Computed values

Task: estimate the HSE06 ΔSCF on r²SCAN+rVV10 geometries result for a surface Y atom (bonded to 5 O, and to O of the adsorbate; 1.5 Å below the adsorbate-free surface's top heavy atom; one of 2 alike) beside reacted hexafluoroacetylacetone (enol) (split into C5HF6O2 (on Y) and H (on O)) on hydroxylated (111) surface of bixbyite-type Y₂O₃ with a bridging OH coverage of 3.1 nm⁻² (surface concentration Γ = 0.52 nm⁻²) (remark: its lab check passed, but had no case like this; its calibration, in a metal, may not carry over; other products may be lower; less sure for a transition metal in a compound).
Answer: core-level Y 3d5/2 binding energy (from the vacuum level of the adsorbate-free surface, calibrated to one measured line) 160.36 eV